formula & symmetry & method & remark & ΔHf [eV per atom] \\
\hline
BaTa2S6 & #162 & r2SCAN & - & -1.43 \\
ZnSc2HfO6 & R-3 & r2SCAN & - & -3.25 \\
Cd2BiSbO6 & #148 & HSE06 & - & -1.21 \\
LiAgSO4 & #82 & r2SCAN & - & -1.54 \\
Cs4TlCl5 & I4 & MS-B86bl & doubtful: it includes the strain energy of another functional's geometry & -1.75 \\
B2 VRu & - & OFR2 & - & -0.24 \\
Y3CuO6 & #10 & AM05 & - & -2.82 \\
CsTaAs2 & #122 & PET-MAD-S 1.6 (machine-learned potential) & doubtful: it relaxed to a cell whose proportions differ from the given one's by over 8% & -0.40 \\
NbVO5 & Ama2 & LDA & doubtful: it includes the strain energy of another functional's geometry & -2.72 \\
TiSiO4 & #186 & PBEsol & - & -2.93 \\
BaPdInGa & #160 & N12 & - & -0.47 \\
CaAsN & #11 & r2SCAN & - & -0.80 \\
SnTaS3Se & #156 & rVV10 & - & -0.69 \\
Ca3SeC3 & P-6m2 & revTPSS & - & -0.73 \\
Li2TlAsCl6 & #148 & PBEsol & - & -1.25 \\
CaAu5 & #216 & PET-OMAD-S (machine-learned potential) & - & -0.40 \\
Mg2RuInGa2 & C2/m & r²SCAN+rVV10 & - & -0.21 \\
VRuAuZn & #216 & PBEsol & - & 0.01 \\
Hf3S5Te & #157 & LDA & - & -1.54 \\
Ta10NiPt & #12 & MACE-MPA-0 (machine-learned potential) & - & -0.12 \\
AuGaSe2O8 & #12 & LDA & - & -0.96 \\
ScPt2Sn & #139 & PBEsol & - & -0.91 \\
A15 Mo3Pt & - & PET-MAD-S 1.6 (machine-learned potential) & - & -0.11 \\
Zr3HfTi2Ge2Si & #38 & r2SCAN & - & -0.83 \\
MgCd4S5 & #119 & optB86b-vdW & - & -0.87 \\
Sc2ZnTiO6 & #148 & HSE06 & - & -3.04 \\
TiTa2W3N6 & #156 & r²SCAN+D3(BJ) & - & -0.90 \\
NiAgCu2 & #10 & BLYP & - & 0.13 \\
AgIn2AsTe2 & #119 & PBEsol & - & -0.20 \\
InAl2Se3 & #12 & HSE06+D3(BJ) & - & -0.69 \\
Ti2VC2Si & P63mc & PET-OMAD-S (machine-learned potential) & - & -0.84 \\
LiMg2NS & #123 & LDA & - & -1.29 \\